Calculations on Zn7Ga2 (#162) with r²SCAN yield a formation energy of 0.06 eV atom⁻¹.
With r2SCAN+U, we obtain for Rb2CuMgF6 (Pmmm) a formation energy of -2.96 eV atom⁻¹.
Calculations on CaPd4Ga6 (#187) with r²SCAN yield a formation energy of -0.60 eV atom⁻¹.
With r2SCAN+U, we obtain for CaFeAs2O7 (#14) a formation energy of -1.95 eV atom⁻¹.
Calculations on HgGa2TeS3 (#1) with r2SCAN+rVV10 yield a formation energy of -0.58 eV atom⁻¹.
With r²SCAN, we obtain for Sc2Co3Si5 (#15) a formation energy of -0.68 eV atom⁻¹.
With r²SCAN, we obtain for LiEuW2O8 (#13) a formation energy of -2.59 eV atom⁻¹.
Calculations on K2RhOs3O12 (#166) with r²SCAN yield a formation energy of -1.26 eV atom⁻¹.